Simulation summary

ωB97M-V/SMD//B3LYP-D4 gives the first TS in the Mo-O bond-breaking reaction of HF2⁻(aq) with the MoO3 model cluster MoO2(OH)-OMoO2OH (4 further explicit waters, etchant at 1 mol/L, a path on which the metal first binds the new group; at this point: Mo-F forms) a Mo-O Wiberg bond order (bond to the leaving group) of 0.86, an intrinsic atomic orbital charge on the central Mo of 1.94 e, an intrinsic atomic orbital charge on the leaving O of -0.82 e and a Mo-F Wiberg bond order (forming bond) of 0.04.
ωB97M-V/SMD//B3LYP-D4 predicts that the third intermediate in the aqueous cleavage of the Mo-O bond of MoO2(OH)-OMoO2OH (a cluster model of MoO3) by acetic acid (3 further explicit waters, etchant at 1 mol/L, a path on which the metal first binds the new group; at this point: with the bond whole and a new group other than water on the metal) has a Mo-O Wiberg bond order (bond to the leaving group) of 0.27.